Simulation summary

Crystal & Space group & Case & Theory & Remark & Result \\
\hline
zinc-blende GaAs & - & Pd substituting for Ga, charge 0, spin 3/2, about Td symmetry, nucleus: As with 4 Ga at 2.45 to 2.46 Å, 10.12 Å from the atom with the most spin, mean of 12 alike & r²SCAN on HSE06 geometries & the ground state is unsure & arsenic-75 quadrupolar coupling constant CQ 1.20 MHz; net unpaired spin inside the atomic Voronoi polyhedron 0.009 electrons \\
tetragonal GeO2 & - & As substituting for Ge complexed with As substituting for Ge, charge +1, spin 1/2, about C2v symmetry, nucleus: As with 6 O at 1.81 to 1.87 Å, part of the defect, 2.95 Å from the atom with the most spin & HSE06 & this charge is never the stable one & arsenic-75 quadrupolar coupling constant CQ 42.0 MHz; asymmetry of the EFG tensor 0.60; net unpaired spin inside the atomic Voronoi polyhedron 0.016 electrons; PAW-sphere s spin population of the atom 0.014 electrons; PAW-sphere p spin population of the atom -0.001 electrons; d-orbital spin population in the atom's PAW sphere 0.003 electrons \\
4H-SiC & P63mc & As on Si's site next to Mg on Si's site, 4H polytype, charge +1, spin 1, on the hexagonal site of Si and the quasi-cubic site of Si, about Cs symmetry, nucleus: As with 4 C at 1.87 to 1.94 Å, part of the defect, 5.0 Å from the atom with the most spin & r²SCAN on HSE06 geometries & - & arsenic-75 quadrupolar coupling constant CQ -32.9 MHz; net unpaired spin inside the atomic Voronoi polyhedron 0.001 electrons \\
alpha-GaN & - & As substituting for N complexed with H at an interstitial site, charge 0, spin 1/2, about Cs symmetry, nucleus: As with 4 Ga at 2.27 to 2.30 Å, part of the defect, 3.21 Å from the atom with the most spin & DD-PBE0 on HSE06 geometries & this charge is never the stable one; the sign means little, as η is near 1 & arsenic-75 quadrupolar coupling constant CQ 14.3 MHz \\